- GaTe (R-3m), -1.5% uniaxial strain along [11-20]: rVV10 lowest optical phonon at the zone centre (negative if imaginary) 44.19 cm⁻¹
- Au$_{5}$Ag (Cmmm): r2SCAN lowest optical phonon at the zone centre (negative if imaginary) 60.21 cm⁻¹